When ZrFeCo4 [F-43m] is calculated with EAM (force field), the Voigt–Reuss–Hill shear modulus is 71.96 GPa, the aggregate Young's modulus Y (VRH) is 192.2 GPa, the elastic modulus C11 is 264.1 GPa, the elastic modulus C12 is 159.4 GPa, the elastic modulus C44 is 89.01 GPa and the maximum zone-centre vibrational frequency of the computational cell is 448.0 cm-1.